1. TaReS₂Te₂ (space group No. 187): PBE (remark: doubtful: it includes the strain energy of another functional's geometry) ΔE$_f$ -0.39 eV atom⁻¹
2. Zn2NiO3 (space group P-3m1): r²SCAN+rVV10 atomic volume 9.4 Å^3/atom
3. CuAu-I-type GaAs$_{0.5}$Sb$_{0.5}$: RPBE+D3 lowest zone-center optical phonon frequency (negative if imaginary) 58.42 cm-1
4. trigonal BO$_4$Sb (space group P3$_1$21, trigonal): PBE m$_e$* 0.49 m₀